Simulation summary

When the reaction H* + H* → H2(g) (recombinative desorption) at two bonded surface atoms (Ga-H and N-H) on biaxially strained GaN(10-10) (−3.0% in plane, otherwise clean) (A = 1.24 nm² per surface cell) is calculated with r²SCAN+rVV10, the zero-point energy correction to the activation energy is -0.16 eV and the zero-point vibrational contribution to the energy of reaction to the separated products is -0.24 eV.
We ran rev-vdW-DF2 on the dissociation of adsorbed Al(CH3)2Br into adsorbed Al(CH3)2 and Br on Mo(110) (remark: an earlier saddle may be higher; a reactant or product has no intact minimum) and found that its length of the breaking Al-Br bond in the transition state is 3.70 Å, its ν‡ (magnitude of the imaginary frequency, fixed slab) is 61 cm-1 and its net atomic Bader charges summed over the adsorbate in the transition state is -0.38 e.
We ran HSE06 on an O vacancy with added H near the interface of Al2O3 on Si(001) (0.2 Å into the amorphous Al2O3 from interface 1, the upper (001) face of Si against Al2O3) (remark: one site in one model) and found that its net spin moment of the cell at charge 0 is 1 μB, its H–Si bond length, the shortest bond of the H atom, in charge state 0 is 1.514 Å, its IAO atomic charge of H for the defect in charge state 0 is -0.16 e and its maximum Hirshfeld spin moment on a single atom (Si), charge state 0 is 0.52 μB.
We ran PBEsol on r²SCAN+rVV10 geometries on a shorted capacitor of polar (Pca21) Hf0.5Zr0.5O2 (111) between Ru(0001) electrodes (6 cation planes thick, ordered alloy, hcp Ru strained to fit the film, abrupt single-domain model, polarization counted from cubic fluorite, with 1/2 O removed and 1/2 N added for each outermost cation at its top interface, polarized toward the top interface) (remark: not checked against measurements; includes any change in the interface's reconstruction) and found that its energy change from the stoichiometric interface (relative to O2 and N2 at 0 K, uncorrected) is 1.74 eV per O replaced.
When the etch step (*Si)2GeF2 + HF(g) + H2O(g) → (*Si)GeF3 + *SiH + H2O(g) (HF breaking the Ge-Si back bond, with H2O as the proton's relay; once the site has reacted with 1 HF) on Si0.5Ge0.5(100)-(2×1) with its dimer atoms each bearing one H (initial bond lengths at one Ge site: Ge–F 1.74 and 1.76 Å, Ge–Si 2.39 and 2.39 Å, cell area 1.22 nm²) is calculated with r²SCAN+rVV10 (remark: not checked against measurements; one random arrangement of the alloy), the total co-adsorption energy of the two molecules in the initial state, negative for binding is -1.04 eV, the E_rxn, isolated reactants to isolated products is -0.04 eV, the energy of reaction at the most favorable site found, from isolated reactants to desorbed products is -0.34 eV and the energy of the adsorbed product state with respect to the separated reactants is -0.47 eV.
When the gas-phase reaction InCl2(dmp) → InCl2 + dmp (dmp: 3-dimethylaminopropyl) is calculated with a collision-limit estimate on ωB97M-V//PBE0-D3(BJ) (remark: not checked against measurements), the upper-bound log10 k(p→∞) at 200 °C, with k in s⁻¹ is -17.6, the upper-bound log10 k(p→∞) at 300 °C, with k in s⁻¹ is -10.8 and the upper-bound log10 k(p→∞) at 400 °C, with k in s⁻¹ is -6.1.
When a P atom (bonded to 3 H, and to Ru of the surface) of intact adsorbed PH3 on clean (110) surface of RuAl (surface coverage 1.00 nm⁻²) is calculated with RPBE ΔSCF on r²SCAN+rVV10 geometries (remark: not checked against measurements; at best metastable, as a reacted form is lower), the EB(P 2p3/2) + Φ(adsorbate-free surface) − EB(P 2p3/2 of P bonded to 3 H in gas-phase PH3) is -1.88 eV.
When Mo(C6H6)(NH3)* decomposition to Mo(C6H6)(NH2)* + H* over Mo/N-terminated β-Mo2N(001) is calculated with rev-vdW-DF2 (remark: this method missed its lab check; close to its periodic image, so may depend on the cell's size), the Ea from the adsorbed reactant is 0.91 eV.
When an O atom (bonded to 2 Ga and 2 Zn; 3.86 Å from the defect) at interstitial H (charge -1; as H on metal; nearest metals In at 1.9 Å, In at 2.0 Å, Zn at 2.8 Å, In at 2.9 Å and Ga at 3.2 Å) in a-InGaZnO (In:Ga:Zn = 1:4:1) is calculated with LAK on r²SCAN geometries (remark: such values missed their lab check; a learned potential made the glass; usually not the lowest form at this charge), the nuclear quadrupole coupling constant C_Q of ¹⁷O is 2.55 MHz.
When the reaction P-O + NH3 → P-NH2 + H-O of one molecule with one P-O bond in borophosphosilicate glass with three B and two P to 14 Si (modelled as Si28B6P4O75) (at one 1.56 Å bond picked for a low transition state, with the attacked P bonded to 4 O, and the leaving O to 1 B and 1 P at an angle of 110° to the bond, at the transition state) is calculated with r²SCAN+rVV10 (remark: the glass is a bond-switching model; other bonds change too; the highest of 2 saddles), the net Bader charge of the phosphorus atom under attack is 3.70 e, the q_Bader(leaving O) is -1.41 e, the partial charge (Bader) on the molecule's N is -1.43 e and the net atomic charge of the transferred H from Bader analysis is 0.58 e.
When gallium- and tantalum-codoped HfO2, space group Pbcn (No. 60), cation-site fractions 12.5% Ga and 12.5% Ta (stress-free, Hf24Ga4Ta4O64 SQS supercell, one configuration) is calculated with r²SCAN+rVV10, the cell volume normalised by the number of cation sites is 35.28 Å3.
We ran B3LYP-D4/C-PCM on the first transition state in the aqueous cleavage of the Ta-N bond of TaO(OH)2-NHTaO(OH)2 (a cluster model of the oxidised surface of a nitride of Ta) by F⁻ (3 further explicit waters, etchant at 1 mol/L, a path on which the metal first binds the new group; at this point: Ta-F forms and H transfer) and found that its Ta–N(leaving group) distance is 2.263 Å, its absolute value of the imaginary frequency is 92 cm-1, its Ta-F distance (forming bond) is 2.961 Å and its ∠(incoming group···central atom–leaving group) is 91 °.
We ran B2GP-PLYP-D3(BJ)//ωB97X-D3(BJ) on the gas-phase dissociation GeF4(PMe3) → GeF3(PMe3) + F (remark: not checked against measurements) and found that its bond strength (BDE, 0 K) is 5.23 eV.
When Cu(111) covered by one pseudomorphic Ni monolayer is calculated with r²SCAN+rVV10 (remark: the added element's arrangement is assumed), the vacuum work function is 4.92 eV.
We ran scalar-relativistic CCSD(T) on an isolated neutral Zr–Nb atom pair (energies in the center-of-mass system, collision at zero impact parameter, lowest state found) (remark: not checked against measurements) and found that its distance of closest approach at 1000 eV is 0.657 Å.
When the gas-phase reaction ZnMe2(PMe3) → ZnMe2 + PMe3 is calculated with ωB97M-V//PBE0-D3(BJ) (remark: not checked against measurements), the bond-breaking enthalpy at 298 K is 24.1 kJ/mol, the Gibbs free energy of reaction at 298 K and 1 bar is -12 kJ/mol, the Gibbs free energy of reaction at 500 K and 1 bar is -40 kJ/mol and the Gibbs free energy of reaction at 700 K and 1 bar is -67 kJ/mol.